- Ti2GaN (titanium gallium nitride) (P6_3/mmc), +2.25% uniaxial strain along [0001]: HSE06 hybrid DFT calculated band-gap energy 0.00 eV
- t-HfO2, +1.6% uniaxial strain along [110], other dimensions held: DFT (PBEsol) calculated band-gap energy 4.46 eV; vs measured: unstrained HfO2 (amorphous): band gap 5.7 eV (electron energy loss spectroscopy)
- CIN (R3m): HSE06+D3 calculated band-gap energy 5.77 eV
- cinnabar-type HgTe: PBE0@PBE calculated band-gap energy 1.66 eV; vs measured: HgTe (zincblende, F-43m): band gap 0.0 eV (298 K, zero-gap, direct)
- C4H20Cl6Ir2O6 (P-1), +1.5% uniaxial strain along [100]: HSE12 calculated band-gap energy 4.27 eV
- Mg2WMoN4 (P-6m2): AM05 calculated band-gap energy 0.62 eV
- Hf2TlC (hafnium thallium carbide) (P6_3/mmc), +3% uniaxial strain along [0001]: DFT-LDA calculated band-gap energy 0.00 eV
- Sn2Pb2SeTe3 (Cmmm), at 3 GPa: HSE03 calculated band-gap energy 0.00 eV
- InSb (indium antimonide) (Cmcm), +1% biaxial strain in the (010) plane, other dimensions held: r2SCAN meta-GGA calculated band-gap energy 0.00 eV; vs measured: unstrained InSb (zincblende, F-43m): band gap 0.17 eV (300 K)
- C5H5BrClN (Pca2_1): DFT-LDA calculated band-gap energy 2.73 eV
- Ca3NiTiO6 (calcium nickel titanium oxide) (R-3c): HSE06 hybrid DFT calculated band-gap energy 4.53 eV
- HgCdSeTe (P3m1): HSE06 hybrid DFT calculated band-gap energy 0.21 eV